Simulation summary

formula  symmetry  theory  remark  energy of formation [eV per atom]
tetragonal SrIrSn  P4/nmm  DFT (LDA)  doubtful: it includes the strain energy of another functional's geometry  -0.48